With DFT (PBE), we obtain for the (11-20) surface of ordered ZnSe0.5S0.5 (P3m1) (film thickness 5.8 Å) (remark: doubtful: it includes the strain energy of another functional's geometry) a specific surface energy of 0.41 J/m².

With DFT (PBE), we obtain for NbN (Fm-3m) an a of 4.418 angstrom, a density ρ of 8.234 g/cm^3, a mean nearest-neighbour distance of 2.209 angstrom and a mean interatomic distance between nitrogen and its 6 nearest neighbouring atoms of 2.209 angstrom. Experiment gives it a = 4.41 Å (NaCl type (B1)) and a density of 8.4 g/cm³ (fcc, 298 K).

With WC, we obtain for the (11-20) surface of CuPt-ordered InSb0.5As0.5 (film thickness 4.4 Å) an E_vac − E_VBM of 4.91 eV.

With r2SCAN+D3(BJ), we obtain for ordered Cd0.5Zn1.5SO (Amm2) a m_e* of 0.19 m₀.